Computed values

non-crystalline InGaZnO$_4$ formed by cooling at 3 kelvin per picosecond, Zn atom (bonded to 4 O at 1.90 to 2.12 Å), defect-free, quenched sample 7
functional: DFT (r2SCAN)
remark: such values missed their lab check; a learned potential made the glass
zinc-67 quadrupolar coupling C_Q: 23.2 MHz
asymmetry parameter η of the electric field gradient tensor: 0.57